First-principles data

Formula	Symmetry	Functional	Remark	net magnetization [μB per atom]
Ag16Cu8PdO4(PO4)7	P1, triclinic	DFT (r2SCAN)	the magnetic order is undecided	0.02